Crystal & Symmetry & Theory & Density [g cm⁻³] & avg. NN distance r$_{NN}$ [Å] & a-axis length [Å] & c-axis length [Å] & Average Ge-site bond length (4 nearest neighbors) [Å] \\
\hline
GeSi3 & P-4m2 & DFT-PBEsol & 3.155 & 2.368 & 3.880 & 5.484 & 2.392 \\